Calculated properties

PBEsol predicts that PbHg2S3 in Cc has a conduction-band effective mass of 0.30 m₀.
r2SCAN predicts that AsP3 in R3 (remark: without LO-TO splitting) has a top zone-centre optical mode of 410 cm-1.
rSCAN gives ZrSi3Ge4 in R3m (remark: doubtful: the gap is so narrow that the bands may be inverted) a reciprocal of the direction-averaged inverse hole effective mass of 0.244 m₀.
LDA gives Ru2W2CN in I-4m2 a density of electronic states g(E) within roughly 0.2 eV on either side of the Fermi level of 0.869 states/eV per atom.
PET-OMat-S (machine-learned potential) gives Al2AsBi in R3m a volume per atom of 28.3 Å^3/atom.
r2SCAN gives L10 IrMn (+2.25% uniaxial strain along [001], other dimensions held) an average nearest-neighbour interatomic distance of 2.677 angstrom, a shortest Mn–X distance (X in the first shell) of 2.677 angstrom and a distance from manganese to the furthest atom in its first coordination sphere of 2.762 angstrom.
HSE06 gives CdZnSn2O6 in R3 a frequency of the lowest Γ-point optical mode (negative values denote imaginary frequencies) of 109.2 cm-1.
PBEsol predicts that Hg4ZnSSe4 in R3m has a frequency of the lowest Γ-point optical mode (negative values denote imaginary frequencies) of 18.10 cm-1.
PET-OMAD-S (machine-learned potential) predicts that HfZrAsN in R3m has a volume per atom of 15.2 Å^3/atom.
HSE06 predicts that BaCaAu2Bi2 in P-3m1 (on the lattice of BaCaAu2Sb2) has a frequency of the lowest Γ-point optical mode (negative values denote imaginary frequencies) of 32.41 cm-1.
MACE-MPA-0 (machine-learned potential) predicts that LaAgOSe in P4/nmm (+1% uniaxial strain along [001]) (remark: without LO-TO splitting) has a top zone-centre optical mode of 424 cm-1.
MS-B86bl gives MgHg2O3 in P3m1 a formation energy per atom of -0.82 eV/atom.
r2SCAN predicts that YPd5Ga in P4/mmm (on the lattice of YPd5Si) has an average nearest-neighbour interatomic distance of 2.590 angstrom and a ⟨d⟩ from the Ga site to its 8 NNs of 2.491 angstrom.
MACE-MPA-0 (machine-learned potential) gives RbGeH2 in C2 a frequency of the lowest Γ-point optical mode (negative values denote imaginary frequencies) of 38.86 cm-1.
PBEsol predicts that orthorhombic tridymite (SiO2) in C2221 (+2% biaxial strain in the (100) plane, other dimensions held) has a calculated bandgap of 5.48 eV. Experiment gives unstrained SiO2 (amorphous, fused silica) a band gap of 8.9 eV.
PBEsol predicts that BaNb2F6 in P-31m has a polycrystalline shear modulus in the Voigt-Reuss-Hill approximation of 40.74 GPa, a VRH-averaged elastic modulus E of 106.8 GPa, an elastic stiffness coefficient c11 of 148.6 GPa, an elastic stiffness coefficient c12 of 69.41 GPa, an elastic stiffness coefficient c13 of 58.29 GPa and an elastic stiffness coefficient c33 of 179.5 GPa.